According to r2SCAN, an O atom (bonded to 3 In and 1 Zn; 2.63 Å from the defect) at an O vacancy holding one H (charge -1; as H on metal; the missing O was bonded to 1 In, 1 Ga and 1 Zn; nearest metals Zn at 1.6 Å, In at 2.0 Å, Ga at 2.5 Å, Zn at 3.1 Å and Zn at 3.5 Å) in melt-quenched amorphous InGaZnO4 (quench rate 270 K/ps) (remark: not checked against measurements; a learned potential made the glass; it may ionize in a larger cell; metals trap two of the electrons, and in HSE06 such forms are almost never as stable as charge +1; includes a lasting rearrangement of the glass; without the cell's charged background, about 0.2 eV higher per unit of positive charge; with the core hole its sign may differ) has an initial-state O 1s binding energy relative to the average for oxygen in the defect-free film of -0.24 eV and an initial-state ΔBE(O 1s) vs. the same atom without the defect of 0.28 eV.
At the rev-vdW-DF2 level, Al(CH3)ClF/RhAl(110) with mixed Al/Rh termination (remark: some starts fell apart, so it may be short-lived) shows a d(Al–Cl) in the adsorbate of 2.30 Å and a d(Al–F) in the adsorbate of 1.84 Å.
According to HSE06, substitutional defect Ti_Se in an unsupported 1T-PtSe2 sheet one monolayer thick (remark: depends on the cell's size; the same atoms are lower as another defect; a hybrid suits the metal reservoir poorly; not checked against measurements) has a formation energy when neutral (from hcp Ti and solid Se) of 0.63 eV.
According to HSE06-D3(BJ) on r2SCAN+rVV10 geometries, a bilayer of α-In2Se3 (fourfold side up) on α-In2Se3 (fourfold side down) in AbBcA AcBbA stacking (layers pressed together at 4 GPa, registry given from bottom to top, anions as capital letters) (remark: not checked against measurements; a layer's own planes slip at some shifts, so it may keep its form only by symmetry; sensitive to the layer spacing, which this method didn't relax) has an energy (enthalpy) relative to AbBcA BaCcB stacking of 447.77 meV per unit cell.
According to PBEsol, Si–vacancy pair on the Mo sublattice in Mo5Si3 in I4/mcm, No. 140 (remark: the same calculation in r2SCAN missed its lab check on diffusion in compounds) has an E_m along c of 2.38 eV, a c-axis diffusion activation energy Q, E_f + E_m, stoichiometric composition at 300 °C of 5.12 eV and a migration energy along c, referenced to the lowest-energy metastable state on the migration path of 1.96 eV.
At the a collision-limit estimate on PBE0-D3(BJ) with Lindemann falloff level, the gas-phase reaction Al(N(CH3)2)2Br → Al(N(CH3)2)(CH3N)Br + CH3 (remark: not checked against measurements) shows a log10 of the upper-bound rate coefficient in s⁻¹ (300 °C, 100 Pa N2 buffer gas) of -12.3.
At the a collision-limit estimate on r2SCAN-D4//PBE0-D3(BJ) with Lindemann falloff level, the gas-phase reaction Al(CH3)BrCl → Al(CH3)Cl + Br (remark: not checked against measurements) shows a log10 of the upper-bound rate coefficient in s⁻¹ (300 °C, 100 Pa N2 buffer gas) of -21.8.
According to HSE06 on r2SCAN geometries, an O atom (bonded to 4 Zn at 1.94 to 2.04 Å) in amorphous gallium zinc oxide with an atomic Ga:Zn ratio of 1:1 (quenched structure 1, no defects) (remark: such values missed their lab check; a learned potential made the glass; the sign means little, as η is near 1) has a ¹⁷O quadrupole coupling C_Q (eQV_zz/h) of 1.54 MHz.
According to HSE06 on r2SCAN geometries, a Ga atom (neighbours O at 1.85, 1.89, 1.95 and 2.32 Å; nearest metal Ga at 2.89 Å; 2.04 Å from the defect) with the most spin in its sphere at an O vacancy holding one H (charge 0; as H on metal; the missing O was bonded to 3 Ga; nearest metals Ga at 1.6 Å, Ga at 2.0 Å, Ga at 2.1 Å, Ga at 3.3 Å and Ga at 3.4 Å) in non-crystalline Ga2O3 (remark: not checked against measurements; a learned potential made the glass; this method's Ga and In couplings were 30 to 70% too small in two measured radicals; the isotropic part lacks core polarization; this form is never the stable one in HSE06) has a ⁶⁹Ga isotropic HFC constant of 1845 MHz, a ⁶⁹Ga principal hyperfine coupling (smallest in magnitude) of 1786 MHz, a ⁶⁹Ga hyperfine principal value (intermediate in magnitude) of 1790 MHz and a largest-magnitude ⁶⁹Ga A-tensor principal component of 1960 MHz.
According to LC-ωPBE-D3(BJ)/SMD//B3LYP-D4, the aqueous cleavage of the Si-N bond of Si(NH2)2F-NHSiH3 (a cluster model of silicon nitride) by water (helped by NH4⁺) (extra explicit waters: 3, etchant: 1 M, mechanism: associative) (remark: this method missed its lab check) has a Gibbs free energy of the reactant complex relative to the separated reactants at 25 °C of 27.2 kJ/mol, a ΔG‡(TS1) vs. separated reactants (Si–O formation, 25 °C) of 47.8 kJ/mol, a Gibbs free energy at 25 °C of adduct intermediate Int1 referenced to the infinitely separated reactants of 34.3 kJ/mol, a G(TS2) − G(separated reactants) for H transfer at 25 °C of 39.7 kJ/mol, a relative free energy at 25 °C of the adduct formed as the second intermediate, with the sum of the isolated reactants set to zero of 31.0 kJ/mol and a G_rel of the 3rd TS (2 H transfers, T = 25 °C, separated reactants as reference) of 32.7 kJ/mol.
According to r2SCAN+rVV10, SiH2(NEt2)2 adsorbed on bare α-Al2O3(0001) (molecularly adsorbed at 0.73 per nm²) (remark: partly dissociated, with a bond stretched by over 18%) has a shortest bond from adsorbate N to surface Al of 1.88 Å, a shortest bond from adsorbate Si to surface O of 1.74 Å, a largest adsorption-induced change in Si-N bond length of 0.329 Å, a largest adsorption-induced change in C-N bond length of 0.034 Å and a largest adsorption-induced change in Si-H bond length of -0.011 Å.
According to r2SCAN+rVV10, the reaction O-Hf(NEtMe)3* + O3 → O-Hf(NEtMe)2(NMeCHMe-OOOH)* (oxidant's insertion; following O-H* + Hf(NEtMe)4 → O-Hf(NEtMe)3* + HNEtMe; the grafted Hf is bonded to one O and one OH of the surface) on hydroxylated (101) surface of α-cristobalite SiO2, 4.9 OH nm⁻², all single silanols (1.63 nm² supercell) (remark: not checked against measurements; an electron probably moves on adsorption; its electronic state is in doubt; the surface has already gained unpaired spins) has an adsorption energy of the reactant before it reacts (negative values mean binding) of -1.83 eV.
At the r2SCAN + T-matrix and Boltzmann transport level, Cu at an interstitial site (Cu_i) in C in Fd-3m, No. 227 (net charge +1 per defect, number density 1 x 10^20/cm^3, scattering by free charge carriers excluded) (remark: this method missed its lab check on dopants that give free carriers; rough, as a distortion around the defect is nearly unstable) shows an avg. phonon-defect scattering rate (ΔIFC only, f = 4 THz) of 1600 ns⁻¹, an avg. phonon-defect scattering rate (ΔIFC only, f = 6 THz) of 290 ns⁻¹, an avg. phonon-defect scattering rate (ΔIFC only, f = 8 THz) of 190 ns⁻¹, an avg. phonon-defect scattering rate (ΔIFC only, f = 12 THz) of 130 ns⁻¹, an avg. phonon-defect scattering rate (ΔIFC only, f = 16 THz) of 250 ns⁻¹ and an avg. phonon-defect scattering rate (ΔIFC only, f = 24 THz) of 230 ns⁻¹.
At the transition-state theory on r2SCAN+rVV10 level, the reaction Hf(NMe2)4 → C8H23HfN4* + H* (by C-H scission; Hf(NMe2)4 = tetrakis(dimethylamido)hafnium) at a full inhibitor layer of bis(dimethylamino)dimethylsilane (bound by SiMe2(NMe2)2 → SiC6H17N2* + ½ H2; 2.0 per nm²) on pristine Mo(110) (1.54 nm² supercell, gas pressure 10 Pa) (remark: not checked against measurements; a product has no bond to the surface, and might desorb; an unconfirmed saddle; assumes that the H is carried off; the inhibitors move aside, over an unknown barrier; with estimated vibrations) shows a log10 of the site-normalised net rate (s⁻¹) at 150 °C, parallel reactions not considered of -16.5, a log10 of the site-normalised net rate (s⁻¹) at 250 °C, parallel reactions not considered of -14.5 and a log10 of the site-normalised net rate (s⁻¹) at 350 °C, parallel reactions not considered of -13.2.
At the ωB97M-V//ωB97X-D3(BJ) level, gaseous PtF⁺ (cation of: platinum monofluoride) (remark: a ground state's spin is unsure) shows a spin degeneracy of the electronic ground state of 3.
At the r2SCAN level, substitutional Ca on the Cu site at the (111) intrinsic stacking fault in Cu in Fm-3m, No. 225 (remark: this method missed its lab check) shows a change in fault energy per 1% of sites, estimated for a dilute random solid solution of -5.0 mJ/m².